the reaction Me-amd* → CH3NC(CH2)NCH3* + H* on Ru(10-11), Me-amd: N,N'-dimethylacetamidinate / optB88-vdW//rev-vdW-DF2 (remark: not checked against measurements) / reaction energy (each species adsorbed separately) -0.06 eV
dissociation of adsorbed MoO$_{2}$F into adsorbed MoOF and O on Mo(111) / rev-vdW-DF2 (remark: this method puts whole depositions too far uphill) / reaction energy (each species adsorbed separately) 0.43 eV